r2SCAN gives P at the Σ3(112)[1-10] symmetric tilt GB in fcc Cu (1.6 solute atoms per nm²) (remark: this method missed its lab check) a segregation energy from its most stable site in bulk Cu (negative if bound) (most stable site) of -0.35 eV.